Simulation summary

| Compound | Space group | Functional | K0 [GPa] |
|---|---|---|---|
| InGaSeTe | R3m, #160 | LDA | 28 |
| MnCoNi6 | P4/mmm | PET-OMat-S (machine-learned potential) | 181 |
| YScAlN3 | P3m1 | PET-MAD-S 1.6 (machine-learned potential) | 189 |
| Pb2TiCrO6 | P4/mmm, #123 | SevenNet-0 (machine-learned potential) | 152 |